Simulation summary

(10-12) twin grain boundary in WC-structured MoP by r2SCAN => shortest molybdenum-molybdenum distance 2.91 Å, minimum Mo–P separation 2.36 Å, shortest phosphorus-phosphorus distance 2.84 Å
Σ33 (118)[1-10] symmetric tilt grain boundary in bcc Mo by r2SCAN => shortest molybdenum-molybdenum distance 2.43 Å
the (3 3 10)[1-10] symmetric tilt grain boundary in C11b MoSi2 by r2SCAN => shortest molybdenum-molybdenum distance 2.95 Å, minimum Mo–Si separation 2.42 Å, shortest silicon-silicon distance 2.30 Å